## gas-phase dissociative electron attachment e⁻ + GaMe2(OPh) → GaMe2⁻ + OPh
ωB97M-V//ωB97X-D3(BJ) results
remark: not checked against measurements
thermochemical onset at 0 K: 2.48 eV

## reaction Ni(CO)3(PF3)(g) + e⁻ → Ni(CO)3⁺(g) + PF3(g) + 2e⁻
r2SCAN-D4//ωB97X-D3(BJ) results
remark: not checked against measurements; the double hybrid and the other functionals disagree
thermochemical onset at 0 K: 9.98 eV

## the gas-phase dissociative ionization e⁻ + B(CH2Ph)Cl2 → B(CH2Ph)Cl + Cl⁺ + 2 e⁻
PBE0-D3(BJ)//ωB97X-D3(BJ) results
remark: not checked against measurements
thermochemical onset at 0 K: 18.12 eV

## dissociative ionization of gas-phase COBr by electron impact to give CO⁺ + Br + 2e⁻
B2GP-PLYP-D3(BJ)//ωB97X-D3(BJ) results
remark: not checked against measurements
thermochemical onset at 0 K: 13.94 eV

## dissociative ionization of gas-phase WHF3 by electron impact to give WHF2⁺ + F + 2e⁻
B2GP-PLYP-D3(BJ)//ωB97X-D3(BJ) results
remark: not checked against measurements
thermochemical onset at 0 K: 13.73 eV

## BCl2BCl⁻ + Cl dissociation channel of electron attachment to an isolated B2Cl4 molecule, parent molecule: diboron tetrachloride
B2GP-PLYP-D3(BJ)//ωB97X-D3(BJ) results
remark: not checked against measurements; a ground state's spin is unsure
thermochemical onset at 0 K: 3.26 eV

## gas-phase dissociative ionization e⁻ + MoO2MeCl → MoO2Cl⁺ + CH3 + 2 e⁻
r2SCAN-D4//ωB97X-D3(BJ) results
remark: not checked against measurements
thermochemical onset at 0 K: 12.13 eV

## gas-phase dissociative ionization e⁻ + BCl2(OMe) → BCl2 + OCH3⁺ (rearranged) + 2 e⁻
B2GP-PLYP-D3(BJ)//ωB97X-D3(BJ) results
remark: not checked against measurements
thermochemical onset at 0 K: 12.97 eV

## gas-phase electron-impact dissociative ionization RhFCl + e⁻ → Cl⁺ + RhF + 2e⁻
PBE0-D3(BJ)//ωB97X-D3(BJ) results
remark: not checked against measurements
thermochemical onset at 0 K: 16.59 eV

## gas-phase dissociative ionization e⁻ + AlMe3(C2H4) → AlMe3 + C2H4⁺ + 2 e⁻
ωB97M-V//ωB97X-D3(BJ) results
remark: not checked against measurements
thermochemical onset at 0 K: 10.54 eV

## gas-phase ion-pair formation e⁻ + TaCl4(OPh) → TaCl3(OPh)⁺ + Cl⁻ + e⁻
B2GP-PLYP-D3(BJ)//ωB97X-D3(BJ) results
remark: not checked against measurements
thermochemical onset at 0 K: 6.78 eV

## the gas-phase dissociative electron attachment e⁻ + AsCl2(NHtBu) → AsCl2 + NHtBu⁻
B2GP-PLYP-D3(BJ)//ωB97X-D3(BJ) results
remark: not checked against measurements
thermochemical onset at 0 K: 2.13 eV

## gas-phase dissociative electron attachment e⁻ + SnMe3Ph → SnMe3⁻ + Ph
ωB97M-V//ωB97X-D3(BJ) results
remark: not checked against measurements
thermochemical onset at 0 K: 1.87 eV

## gas-phase ion-pair formation e⁻ + SnMe3(NMe2) → SnMe2(NMe2)⁺ + CH3⁻ + e⁻
PBE0-D3(BJ)//ωB97X-D3(BJ) results
remark: not checked against measurements
thermochemical onset at 0 K: 8.77 eV

## SnFI2⁻ + I dissociation channel of electron attachment to an isolated SnFI3 molecule
PBE0-D3(BJ)//ωB97X-D3(BJ) results
remark: not checked against measurements
thermochemical onset at 0 K: -1.53 eV

## the gas-phase dissociative ionization e⁻ + CH2C≡CH → CH2C + CH⁺ + 2 e⁻, parent molecule: propargyl radical
CCSD(T)//ωB97X-D3(BJ) results
remark: not checked against measurements
thermochemical onset at 0 K: 17.22 eV

## the gas-phase dissociative ionization e⁻ + FeCl → Fe + Cl⁺ + 2 e⁻
r2SCAN-D4//ωB97X-D3(BJ) results
remark: not checked against measurements; a ground state's spin is unsure
thermochemical onset at 0 K: 16.92 eV

## the gas-phase ion-pair formation e⁻ + RuOBr3 → RuOBr2⁺ + Br⁻ + e⁻
CCSD(T)//ωB97X-D3(BJ) results
remark: not checked against measurements; some of this molecule's thresholds have a large triples correction
thermochemical onset at 0 K: 7.94 eV

## gas-phase ion-pair formation e⁻ + GaCl2(OMe) → GaCl2⁻ + OCH3⁺ (rearranged) + e⁻
r2SCAN-D4//ωB97X-D3(BJ) results
remark: not checked against measurements
thermochemical onset at 0 K: 7.90 eV

## the gas-phase dissociative electron attachment e⁻ + GaMe2(AsH3) → GaMe2⁻ + AsH3
r2SCAN-D4//ωB97X-D3(BJ) results
remark: not checked against measurements
thermochemical onset at 0 K: -0.61 eV

## CF2CFCF⁻ + F dissociation channel of electron attachment to an isolated CF2CFCF2 molecule, parent molecule: pentafluoroallyl radical
B2GP-PLYP-D3(BJ)//ωB97X-D3(BJ) results
remark: not checked against measurements
thermochemical onset at 0 K: 2.75 eV

## electron-impact ion-pair formation from gas-phase TaO2(OH) yielding TaO2⁺ and OH⁻
PBE0-D3(BJ)//ωB97X-D3(BJ) results
remark: not checked against measurements
thermochemical onset at 0 K: 11.94 eV

## the gas-phase dissociative ionization e⁻ + SnF2(NH2) → SnF2⁺ + NH2 + 2 e⁻
ωB97M-V//ωB97X-D3(BJ) results
remark: not checked against measurements
thermochemical onset at 0 K: 12.08 eV

## gas-phase ion-pair formation e⁻ + TaCl4(OMe) → TaCl3(OMe)⁺ + Cl⁻ + e⁻
ωB97M-V//ωB97X-D3(BJ) results
remark: not checked against measurements
thermochemical onset at 0 K: 6.73 eV